According to r2SCAN+U, PbNiUO₆ (P312, trigonal) has an O-site Vzz of 7.69 ×10²¹ V/m², an O-site field-gradient asymmetry parameter of 0.74, an O NQCC (absolute value) of 4.76 MHz and a max. NQR freq. (O) of 1.31 MHz.

At the DFT (r2SCAN) level, Li₄CuTaO₆ (C2, monoclinic) shows a closest Cu–O contact distance of 1.99 angstrom, a closest Ta–O contact distance of 1.99 angstrom and a closest Li–O contact distance of 2.04 angstrom.

At the DFT (r2SCAN) level, Ba2DyBiO6 (Fm-3m) (remark: 4f levels left out) shows a ∂Eg/∂p of 77.2 meV/GPa, a calculated volume deformation potential of the band gap aV of -10.1 eV, a calculated hydrostatic deformation potential of the lowest direct gap (dE/d ln V) of -10.1 eV and a bulk modulus of 131 GPa.

According to r2SCAN + spin-orbit coupling, K₂Ag₂GeS₄ (Fddd, orthorhombic) has a spin splitting of the valence band of 0.00 meV, a coefficient α of the SOC-induced valence-band spin splitting of 0.00 eV Å, a conduction-band spin splitting of 0.00 meV and a CB spin-splitting coefficient α of 0.00 eV Å.

At the DFT (r2SCAN) level, Ag₂TiV₂S₆ (C2/m, monoclinic) shows an E_f of -1.0 eV/atom.

At the DFT (r2SCAN) level, Lu₂CoGa₃ (P3̄m1, trigonal) shows a mean atoms-in-molecules (AIM) charge on Lu of 1.53 e, a mean atoms-in-molecules (AIM) charge on Co of -0.77 e and a mean atoms-in-molecules (AIM) charge on Ga of -0.76 e.

According to r2SCAN shifted to the HSE06 gap, NaLi₂TlCl₆ (R3, rhombohedral) has a refractive index perpendicular to the c axis at 589 nm of 1.89 and a refractive index along the c axis at 589 nm of 1.88.

According to r2SCAN+rVV10, AgTeSe₂ (Pmn2₁, orthorhombic) has a wavelength at the reflectance minimum of 460 nm and a R_min at the reflectivity dip of 29 %.

At the r2SCAN+rVV10 level, CsRb₃In₂Br₆ (C2/m, monoclinic) shows a per-atom electron population of the occupied Cs(5p) states of 6.0, a cesium 5p band centre (filled states only, valence band top at zero) of -7.32 eV, a per-atom electron population of the occupied Rb(4p) states of 6.0, a rubidium 4p band centre (filled states only, valence band top at zero) of -9.94 eV, a per-atom electron population of the occupied In(5s) states of 1.9 and an indium 5s band centre (filled states only, valence band top at zero) of -2.14 eV.

At the DFT (r2SCAN) level, Eu-151 Moessbauer spectrometry of NaEuPd₄ (F4̄3m, cubic) shows a Eu isomer shift δ (vs. EuF₃) of -6.3 mm/s and a quadrupole coupling eQV_zz at the Eu site of 0.00 mm/s.

According to r2SCAN + spin-orbit coupling, Cu₂HgSiS₄ (Pmn2₁, orthorhombic) has a spin splitting of the valence band of 1 meV, a coefficient α of the SOC-induced valence-band spin splitting of 0.06 eV Å and a conduction-band spin splitting of 0.00 meV.

At the DFT (r2SCAN) level, Y₅Zn₂Al (I4/mcm, tetragonal) shows a bulk resistivity times mean free path along the axis where the product is largest of 32.1 ×10⁻¹⁶ Ω m² and a degree of transport spin polarisation of -21 %.

At the DFT (r2SCAN) level, Sr2RhNbO6 (Fm-3m) shows a K/G of 2.00, a longitudinal speed of sound of 7.09 km s⁻¹, a S-wave velocity VS of 3.88 km s⁻¹, an average sound speed v_avg of 4.33 km s⁻¹, a Debye temperature of 555 K and a minimal lattice thermal conductivity (k_min) of 1.5 W m-1 K-1.

According to DFT (r2SCAN), ScZrGa3 (Cmcm) has a per-atom electron population of the occupied Sc(3d) states of 1.9, a centre of gravity of the occupied Sc 3d states with respect to the Fermi energy of -1.80 eV, a per-atom electron population of the occupied Zr(4d) states of 3.1, a centre of gravity of the occupied Zr 4d states with respect to the Fermi energy of -1.66 eV, a per-atom electron population of the occupied Ga(4s) states of 1.0 and a centre of gravity of the occupied Ga 4s states with respect to the Fermi energy of -7.25 eV.

At the DFT (r2SCAN) level, CaBe₂P₂ (P3̄m1, trigonal) shows a mh (∥ ab) of 0.29 mₑ and a hole effective mass along c of 0.63 mₑ.

According to DFT (r2SCAN), TaNb₂Mo₃ (P4/mmm, tetragonal) has a per-atom electron population of the occupied Ta(5d) states of 3.9, a centre of gravity of the occupied Ta 5d states with respect to the Fermi energy of -2.11 eV, a per-atom electron population of the occupied Nb(4d) states of 4.2, a centre of gravity of the occupied Nb 4d states with respect to the Fermi energy of -2.07 eV, a per-atom electron population of the occupied Mo(4d) states of 5.3 and a centre of gravity of the occupied Mo 4d states with respect to the Fermi energy of -1.99 eV.